Computed values

HISS run on (010)-oriented GaAlS₃ surface (#62), thickness t = 7.1 Å finished: calculated smallest direct gap = 4.348 eV
r2SCAN meta-GGA run on Mo₄GaSe₈ (#119), S_Se defect (3-fold site), 1-in-16 replacement (remark: doubtful: the cells may differ in a second way, such as a distortion that only some of them made, so their differences needn't come from the stated change) finished: substitution energy = -0.79 eV
revTPSS run on Hg₃Zn₂Se₅ (#8), Cd_Hg defect (site 2 of 3), 1-in-9 replacement (remark: doubtful: it includes the strain energy of another functional's geometry) finished: substitution energy = -0.79 eV
DFT-LDA run on eta2-AlCu, Pd_Cu defect (site 2 of 3), 1-in-15 replacement (remark: doubtful: it includes the strain energy of another functional's geometry) finished: substitution energy = -1.30 eV